Relaxed structures from a DFT study of Ru substituting for W at the (103)[010] symmetric tilt grain boundary in C11b WSi2

They can include metastable forms and reference structures, such as a clean host or a free molecule. Learned potentials proposed many of the starting structures, and made any amorphous part.

A periodic cell (RuSi140W69), relaxed in r2SCAN with the first 15 atoms held:
210
Lattice="8.029 -6.1993 0 8.029 6.1993 0 0 0 28.3494" pbc="T T T"
Si 8.029 -5.702 0
W 6.423 -3.681 0
W 9.635 -3.681 0
Si 4.817 -1.635 0
Si 8.029 -1.635 0
Si 11.241 -1.635 0
Si 3.212 0.497 0
Si 6.423 0.497 0
Si 9.635 0.497 0
Si 12.846 0.497 0
W 4.817 2.518 0
W 8.029 2.518 0
W 11.241 2.518 0
Si 6.423 4.564 0
Si 9.635 4.564 0
Si 8.029 -4.107 2.027
Si 3.212 -2.023 2.025
Si 6.423 -2.023 2.025
Si 9.635 -2.023 2.025
Si 12.847 -2.023 2.025
W 1.605 0.031 2.045
W 4.817 0.031 2.044
W 8.029 0.031 2.043
W 11.241 0.031 2.044
W 14.452 0.031 2.045
Si 3.212 2.093 2.028
Si 6.423 2.093 2.028
Si 9.635 2.093 2.028
Si 12.847 2.093 2.028
Si 8.029 4.176 2.025
Si 3.211 -0.396 4.048
Si 6.423 -0.396 4.048
Si 9.635 -0.396 4.048
Si 12.847 -0.396 4.048
Si 8.029 5.803 4.048
Si 6.424 -4.512 4.062
Si 9.635 -4.512 4.062
W 4.818 -2.453 4.053
W 8.029 -2.452 4.053
W 11.24 -2.453 4.053
Si 4.818 1.688 4.062
Si 8.029 1.688 4.062
Si 11.24 1.688 4.062
W 6.424 3.747 4.053
W 9.635 3.747 4.053
W 8.029 -4.945 6.077
Si 6.424 -2.886 6.061
Si 9.634 -2.886 6.061
Si 1.605 -0.807 6.083
Si 4.816 -0.806 6.082
Si 8.029 -0.805 6.079
Si 11.242 -0.806 6.082
Si 14.453 -0.807 6.083
W 3.211 1.254 6.079
W 6.423 1.253 6.077
W 9.635 1.253 6.077
W 12.847 1.254 6.079
Si 4.817 3.315 6.063
Si 8.029 3.314 6.063
Si 11.241 3.315 6.063
Si 4.816 -3.3 8.109
Si 8.029 -3.304 8.103
Si 11.242 -3.3 8.109
W 3.21 -1.24 8.096
W 6.426 -1.239 8.098
W 9.632 -1.239 8.098
W 12.848 -1.24 8.096
Si 1.605 0.819 8.088
Si 4.815 0.819 8.084
Si 8.029 0.815 8.087
Si 11.242 0.819 8.084
Si 14.453 0.819 8.088
Si 6.424 2.899 8.105
Si 9.634 2.899 8.106
W 8.029 4.959 8.096
Si 8.029 -5.791 10.123
W 6.431 -3.721 10.124
W 9.627 -3.721 10.124
Si 4.818 -1.672 10.11
Si 8.028 -1.676 10.088
Si 11.239 -1.672 10.11
Si 3.207 0.41 10.119
Si 6.414 0.407 10.111
Si 9.643 0.407 10.111
Si 12.85 0.409 10.119
W 8.029 2.449 10.127
W 4.816 2.462 10.123
W 11.241 2.462 10.123
Si 6.424 4.521 10.109
Si 9.633 4.521 10.109
Ru 8.028 0.003 12.005
Si 8.029 -4.16 12.149
W 1.612 -0.019 12.123
W 4.847 -0.02 12.136
W 11.211 -0.02 12.136
W 14.445 -0.02 12.123
Si 6.428 2.037 12.143
Si 9.63 2.037 12.143
Si 8.029 4.119 12.147
Si 3.211 -2.078 12.151
Si 6.429 -2.078 12.153
Si 9.628 -2.077 12.153
Si 12.846 -2.079 12.151
Si 3.211 2.035 12.15
Si 12.847 2.035 12.15
Si 6.421 -4.564 14.175
Si 9.637 -4.564 14.175
W 4.816 -2.506 14.174
W 8.029 -2.503 14.162
W 11.242 -2.506 14.174
Si 3.211 -0.479 14.178
Si 6.39 -0.472 14.188
Si 9.667 -0.472 14.188
Si 12.846 -0.479 14.177
Si 4.824 1.626 14.187
Si 8.029 1.64 14.152
Si 11.233 1.626 14.187
W 6.43 3.684 14.169
W 9.628 3.684 14.169
Si 8.028 5.72 14.178
Si 8.028 -4.163 16.196
Si 3.208 -2.079 16.206
Si 6.416 -2.079 16.202
Si 9.641 -2.079 16.202
Si 12.849 -2.079 16.206
W 1.602 -0.02 16.223
W 4.81 -0.021 16.25
W 8.029 -0.016 16.15
W 11.249 -0.021 16.25
W 14.457 -0.02 16.223
Si 3.21 2.033 16.208
Si 6.416 2.038 16.209
Si 9.641 2.038 16.208
Si 12.847 2.033 16.208
Si 8.029 4.116 16.205
Si 8.029 -5.79 18.228
W 6.425 -3.73 18.226
W 9.633 -3.73 18.227
Si 4.814 -1.677 18.244
Si 8.029 -1.674 18.236
Si 11.243 -1.677 18.244
Si 3.208 0.406 18.232
Si 6.419 0.407 18.229
Si 9.639 0.407 18.229
Si 12.85 0.406 18.232
W 4.819 2.465 18.23
W 8.029 2.455 18.226
W 11.239 2.465 18.23
Si 6.423 4.523 18.242
Si 9.635 4.523 18.242
Si 4.818 -3.301 20.243
Si 8.029 -3.301 20.242
Si 11.24 -3.301 20.243
Si 6.424 2.897 20.242
Si 9.634 2.897 20.242
W 3.21 -1.24 20.258
W 6.427 -1.24 20.252
W 9.631 -1.24 20.252
W 12.848 -1.24 20.258
Si 1.605 0.819 20.263
Si 4.817 0.818 20.263
Si 8.029 0.818 20.262
Si 11.24 0.818 20.263
Si 14.453 0.819 20.263
W 8.029 4.959 20.253
W 8.029 -4.947 22.273
Si 6.423 -2.886 22.286
Si 9.635 -2.886 22.286
Si 1.606 -0.807 22.267
Si 4.817 -0.807 22.266
Si 8.029 -0.807 22.267
Si 11.24 -0.807 22.266
Si 14.452 -0.807 22.267
W 3.211 1.252 22.273
W 6.423 1.252 22.274
W 9.634 1.252 22.274
W 12.847 1.252 22.273
Si 4.817 3.313 22.286
Si 8.029 3.313 22.286
Si 11.24 3.313 22.286
Si 6.423 -4.512 24.287
Si 9.635 -4.513 24.287
W 4.818 -2.453 24.297
W 8.029 -2.453 24.297
W 11.24 -2.453 24.297
Si 3.212 -0.397 24.301
Si 6.423 -0.397 24.301
Si 9.635 -0.397 24.301
Si 12.846 -0.397 24.301
Si 4.818 1.687 24.287
Si 8.029 1.687 24.287
Si 11.241 1.687 24.287
W 6.423 3.746 24.297
W 9.634 3.746 24.297
Si 8.029 5.803 24.301
Si 8.029 -4.107 26.321
Si 3.212 -2.024 26.324
Si 6.423 -2.024 26.324
Si 9.635 -2.024 26.324
Si 12.846 -2.024 26.323
W 1.605 0.03 26.306
W 4.817 0.031 26.306
W 8.028 0.031 26.306
W 11.24 0.031 26.307
W 14.452 0.03 26.306
Si 3.212 2.092 26.321
Si 6.423 2.092 26.321
Si 9.635 2.092 26.321
Si 12.847 2.092 26.32
Si 8.029 4.175 26.324

A periodic cell (RuSi140W69), relaxed in r2SCAN with the first 15 atoms held:
210
Lattice="8.029 -6.1993 0 8.029 6.1993 0 0 0 28.3494" pbc="T T T"
Si 8.029 -5.702 0
W 6.423 -3.681 0
W 9.635 -3.681 0
Si 4.817 -1.635 0
Si 8.029 -1.635 0
Si 11.241 -1.635 0
Si 3.212 0.497 0
Si 6.423 0.497 0
Si 9.635 0.497 0
Si 12.846 0.497 0
W 4.817 2.518 0
W 8.029 2.518 0
W 11.241 2.518 0
Si 6.423 4.564 0
Si 9.635 4.564 0
Si 8.029 -4.107 2.029
Si 3.212 -2.024 2.027
Si 6.424 -2.024 2.026
Si 9.635 -2.024 2.026
Si 12.846 -2.024 2.026
W 1.605 0.031 2.046
W 4.817 0.031 2.045
W 8.029 0.03 2.046
W 11.24 0.031 2.046
W 14.452 0.031 2.045
Si 3.212 2.092 2.029
Si 6.423 2.092 2.029
Si 9.635 2.092 2.029
Si 12.846 2.092 2.029
Si 8.029 4.176 2.026
Si 6.423 -0.396 4.05
Si 9.635 -0.396 4.05
Si 8.029 5.803 4.05
Si 6.423 -4.512 4.064
Si 9.635 -4.512 4.064
W 4.818 -2.453 4.055
W 8.029 -2.453 4.055
W 11.241 -2.453 4.055
Si 3.212 -0.396 4.05
Si 12.847 -0.396 4.05
Si 4.817 1.687 4.064
Si 8.029 1.687 4.064
Si 11.241 1.687 4.064
W 6.423 3.746 4.055
W 9.635 3.746 4.055
W 8.029 -4.946 6.08
Si 6.423 -2.886 6.066
Si 9.635 -2.886 6.066
Si 1.606 -0.806 6.085
Si 4.818 -0.806 6.085
Si 8.029 -0.806 6.085
Si 11.24 -0.807 6.085
Si 14.452 -0.806 6.085
W 3.211 1.253 6.08
W 6.424 1.253 6.08
W 9.634 1.253 6.08
W 12.847 1.253 6.08
Si 4.817 3.314 6.066
Si 8.029 3.314 6.066
Si 11.241 3.314 6.066
Si 4.819 -3.301 8.111
Si 8.029 -3.299 8.109
Si 11.239 -3.301 8.111
W 3.212 -1.24 8.1
W 6.424 -1.24 8.099
W 9.634 -1.24 8.099
W 12.846 -1.24 8.1
Si 1.605 0.819 8.09
Si 4.817 0.82 8.089
Si 8.029 0.819 8.089
Si 11.241 0.82 8.089
Si 14.453 0.819 8.09
Si 6.423 2.898 8.111
Si 9.634 2.898 8.11
W 8.029 4.96 8.101
Si 8.029 -5.796 10.121
W 6.433 -3.733 10.136
W 9.625 -3.733 10.136
Si 4.817 -1.676 10.11
Si 8.029 -1.673 10.115
Si 11.24 -1.676 10.11
Si 3.21 0.407 10.124
Si 6.424 0.408 10.123
Si 9.634 0.408 10.123
Si 12.847 0.407 10.123
W 4.815 2.464 10.123
W 8.029 2.46 10.13
W 11.242 2.465 10.123
Si 6.423 4.521 10.111
Si 9.635 4.521 10.111
Si 3.212 -2.08 12.146
Si 6.421 -2.075 12.135
Si 9.637 -2.076 12.135
Si 12.846 -2.08 12.145
W 1.603 -0.014 12.129
W 4.826 -0.023 12.129
W 8.029 -0.025 12.14
W 11.232 -0.023 12.129
W 14.455 -0.014 12.129
Si 3.212 2.033 12.144
Si 6.422 2.037 12.15
Si 9.636 2.037 12.15
Si 12.845 2.033 12.144
Si 8.029 4.118 12.148
Si 8.029 -4.176 12.151
Si 6.399 -4.582 14.175
Si 9.659 -4.581 14.175
W 4.839 -2.513 14.175
Ru 8.03 -2.543 14.175
W 11.219 -2.513 14.175
Si 3.217 -0.485 14.175
Si 6.411 -0.488 14.175
Si 9.646 -0.488 14.175
Si 12.84 -0.484 14.175
Si 4.82 1.637 14.175
Si 8.029 1.646 14.175
Si 11.238 1.637 14.175
W 6.417 3.694 14.175
W 9.641 3.694 14.175
Si 8.029 5.716 14.175
Si 8.029 -4.176 16.199
Si 3.212 -2.08 16.205
Si 6.421 -2.075 16.215
Si 9.637 -2.075 16.215
Si 12.846 -2.08 16.205
W 1.604 -0.014 16.221
W 4.826 -0.022 16.22
W 8.029 -0.025 16.21
W 11.233 -0.023 16.221
W 14.455 -0.014 16.221
Si 3.212 2.033 16.206
Si 6.422 2.037 16.2
Si 9.636 2.037 16.2
Si 12.845 2.033 16.206
Si 8.029 4.118 16.202
Si 8.029 -5.796 18.229
W 6.433 -3.733 18.213
W 9.626 -3.733 18.213
Si 4.818 -1.676 18.24
Si 8.029 -1.673 18.235
Si 11.24 -1.676 18.24
Si 3.211 0.407 18.226
Si 6.424 0.408 18.227
Si 9.634 0.408 18.227
Si 12.847 0.407 18.226
W 4.816 2.465 18.227
W 8.029 2.46 18.22
W 11.243 2.465 18.227
Si 6.423 4.521 18.239
Si 9.635 4.522 18.239
Si 4.819 -3.301 20.239
Si 8.029 -3.299 20.241
Si 11.24 -3.301 20.239
W 3.212 -1.24 20.25
W 12.847 -1.24 20.25
Si 6.424 2.898 20.239
Si 9.635 2.898 20.239
W 8.029 4.96 20.249
W 6.424 -1.239 20.251
W 9.634 -1.239 20.25
Si 1.605 0.819 20.26
Si 4.817 0.82 20.261
Si 8.029 0.819 20.261
Si 11.241 0.82 20.261
Si 14.453 0.819 20.26
W 8.029 -4.946 22.269
Si 6.423 -2.885 22.284
Si 9.635 -2.885 22.284
Si 1.606 -0.806 22.264
Si 4.818 -0.806 22.264
Si 8.029 -0.805 22.265
Si 11.24 -0.806 22.264
Si 14.452 -0.806 22.265
W 3.211 1.253 22.27
W 6.424 1.253 22.27
W 9.635 1.253 22.27
W 12.847 1.253 22.27
Si 4.817 3.314 22.284
Si 8.029 3.314 22.284
Si 11.241 3.314 22.284
Si 6.424 -4.512 24.286
Si 9.635 -4.512 24.286
W 4.818 -2.453 24.295
W 8.029 -2.453 24.294
W 11.241 -2.453 24.295
Si 3.212 -0.396 24.299
Si 6.423 -0.396 24.3
Si 9.635 -0.396 24.3
Si 12.847 -0.396 24.299
Si 4.817 1.688 24.285
Si 8.029 1.688 24.286
Si 11.241 1.688 24.285
W 6.423 3.747 24.294
W 9.635 3.747 24.295
Si 8.029 5.804 24.299
Si 8.029 -4.107 26.32
Si 3.212 -2.023 26.323
Si 6.424 -2.023 26.323
Si 9.635 -2.023 26.323
Si 12.847 -2.023 26.323
W 1.605 0.031 26.305
W 4.817 0.031 26.304
W 8.029 0.031 26.304
W 11.24 0.031 26.304
W 14.452 0.031 26.304
Si 3.212 2.092 26.32
Si 6.423 2.093 26.32
Si 9.635 2.093 26.32
Si 12.847 2.092 26.32
Si 8.029 4.176 26.323

A slab (RuSi140W69), relaxed in r2SCAN with the first 15 atoms held:
210
Lattice="8.029 -6.1993 0 8.029 6.1993 0 0 0 39.41" pbc="T T F"
Si 8.028 -5.709 20.717
W 6.422 -3.69 20.716
W 9.634 -3.69 20.716
Si 4.816 -1.646 20.717
Si 8.028 -1.646 20.717
Si 11.24 -1.646 20.717
Si 3.211 0.49 20.717
Si 6.422 0.49 20.717
Si 9.634 0.49 20.717
Si 12.845 0.49 20.717
W 4.816 2.509 20.716
W 8.028 2.509 20.716
W 11.24 2.509 20.716
Si 6.422 4.553 20.717
Si 9.634 4.553 20.717
Si 3.218 -0.5 6.493
Si 6.428 -0.5 6.493
Si 9.641 -0.5 6.493
Si 12.852 -0.5 6.493
Si 8.034 5.699 6.493
Si 6.421 -4.486 6.584
Si 9.632 -4.486 6.585
Si 4.815 1.713 6.584
Si 8.027 1.714 6.585
Si 11.238 1.713 6.584
W 4.822 -2.524 6.667
W 8.034 -2.523 6.667
W 11.245 -2.524 6.667
W 6.428 3.676 6.667
W 9.639 3.676 6.667
W 1.608 -0.002 8.548
W 4.819 -0.002 8.548
W 8.031 -0.002 8.548
W 11.242 -0.002 8.548
W 14.454 -0.002 8.548
Si 8.031 -4.144 8.562
Si 3.215 -2.089 8.559
Si 6.426 -2.089 8.559
Si 9.638 -2.089 8.559
Si 12.849 -2.089 8.56
Si 3.214 2.055 8.562
Si 6.426 2.056 8.562
Si 9.637 2.055 8.562
Si 12.849 2.055 8.562
Si 8.032 4.11 8.559
Si 8.031 -5.782 10.57
W 6.425 -3.722 10.617
W 9.637 -3.723 10.617
Si 4.82 -1.659 10.594
Si 8.031 -1.659 10.594
Si 11.243 -1.659 10.594
Si 3.214 0.418 10.57
Si 6.426 0.418 10.57
Si 9.637 0.418 10.57
Si 12.849 0.418 10.57
W 4.819 2.477 10.617
W 8.031 2.477 10.617
W 11.242 2.477 10.617
Si 6.425 4.541 10.594
Si 9.637 4.541 10.594
Si 4.819 -3.301 12.606
Si 8.031 -3.301 12.606
Si 11.242 -3.301 12.606
W 3.213 -1.238 12.619
W 6.425 -1.238 12.619
W 9.637 -1.238 12.619
W 12.848 -1.238 12.619
Si 1.608 0.821 12.619
Si 4.819 0.821 12.619
Si 8.031 0.822 12.619
Si 11.242 0.822 12.619
Si 14.454 0.821 12.619
Si 6.425 2.899 12.606
Si 9.637 2.899 12.606
W 8.031 4.962 12.619
W 8.03 -4.948 14.644
Si 6.425 -2.887 14.649
Si 9.636 -2.887 14.649
Si 1.607 -0.807 14.627
Si 4.819 -0.807 14.627
Si 8.03 -0.807 14.627
Si 11.242 -0.807 14.627
Si 14.454 -0.807 14.627
W 3.213 1.252 14.644
W 6.425 1.252 14.644
W 9.636 1.252 14.644
W 12.848 1.251 14.644
Si 4.819 3.312 14.649
Si 8.03 3.312 14.649
Si 11.242 3.312 14.649
Si 6.424 -4.518 16.651
Si 9.636 -4.518 16.651
W 4.819 -2.457 16.666
W 8.03 -2.457 16.666
W 11.242 -2.457 16.666
Si 3.213 -0.402 16.667
Si 6.424 -0.402 16.666
Si 9.636 -0.402 16.666
Si 12.847 -0.402 16.667
Si 4.819 1.681 16.651
Si 8.03 1.681 16.651
Si 11.242 1.681 16.651
W 6.424 3.743 16.666
W 9.636 3.743 16.666
Si 8.03 5.797 16.667
Si 8.029 -4.113 18.688
Si 3.213 -2.032 18.689
Si 6.424 -2.032 18.69
Si 9.635 -2.032 18.69
Si 12.847 -2.032 18.69
W 1.607 0.025 18.678
W 4.819 0.025 18.677
W 8.03 0.025 18.677
W 11.242 0.025 18.677
W 14.453 0.025 18.678
Si 3.212 2.087 18.688
Si 6.424 2.087 18.688
Si 9.635 2.087 18.688
Si 12.847 2.087 18.688
Si 8.03 4.167 18.69
Si 8.027 -4.115 22.748
Si 3.209 -2.035 22.746
Si 6.421 -2.034 22.745
Si 9.633 -2.034 22.745
Si 12.844 -2.035 22.746
Si 3.209 2.084 22.748
Si 6.421 2.085 22.747
Si 9.633 2.085 22.747
Si 12.845 2.084 22.748
Si 8.027 4.165 22.746
W 1.602 0.024 22.755
W 4.814 0.023 22.753
W 8.026 0.023 22.753
W 11.238 0.023 22.754
W 14.449 0.023 22.755
Si 6.422 -4.519 24.785
Si 9.632 -4.519 24.785
W 4.816 -2.46 24.764
W 8.027 -2.459 24.765
W 11.239 -2.46 24.765
Si 3.209 -0.403 24.768
Si 6.42 -0.403 24.767
Si 9.634 -0.403 24.767
Si 12.846 -0.403 24.768
Si 4.816 1.681 24.784
Si 8.027 1.681 24.783
Si 11.239 1.681 24.784
W 6.422 3.74 24.765
W 9.633 3.741 24.765
Si 8.027 5.796 24.769
W 8.027 -4.949 26.795
Si 6.422 -2.892 26.788
Si 9.633 -2.892 26.788
Si 1.604 -0.813 26.81
Si 4.813 -0.811 26.804
Si 8.027 -0.81 26.798
Si 11.242 -0.811 26.804
Si 14.451 -0.813 26.81
W 6.421 1.249 26.789
W 9.633 1.249 26.789
W 3.209 1.25 26.793
W 12.845 1.251 26.793
Si 4.813 3.312 26.79
Si 8.027 3.312 26.79
Si 11.241 3.311 26.79
Si 4.812 -3.299 28.848
Si 8.028 -3.305 28.837
Si 11.243 -3.299 28.848
W 3.212 -1.235 28.795
W 6.426 -1.232 28.791
W 9.629 -1.233 28.791
W 12.843 -1.234 28.795
Si 1.606 0.825 28.827
Si 4.812 0.83 28.815
Si 8.028 0.831 28.813
Si 11.243 0.83 28.816
Si 14.45 0.825 28.826
Si 6.424 2.908 28.839
Si 9.632 2.908 28.839
W 8.027 4.969 28.797
Si 8.027 -1.68 30.797
Si 6.413 0.411 30.82
Si 9.641 0.411 30.82
Si 8.028 -5.803 30.874
W 6.427 -3.715 30.864
W 9.629 -3.714 30.866
Si 4.838 -1.665 30.851
Si 11.218 -1.665 30.851
Si 3.223 0.385 30.87
Si 12.832 0.384 30.87
W 4.821 2.486 30.861
W 8.028 2.488 30.85
W 11.235 2.487 30.862
Si 6.425 4.536 30.865
Si 9.63 4.536 30.864
Ru 8.027 -0.029 32.558
W 4.874 -0.045 32.741
W 11.182 -0.045 32.74
Si 3.249 -1.99 32.817
Si 6.5 -1.981 32.83
Si 9.55 -1.982 32.828
Si 12.801 -1.992 32.82
W 1.614 -0.039 32.762
W 14.443 -0.039 32.762
Si 8.026 -4.178 32.949
Si 6.481 1.948 32.922
Si 9.578 1.946 32.923
Si 3.244 1.97 32.914
Si 12.819 1.969 32.911
Si 8.029 4.187 32.862
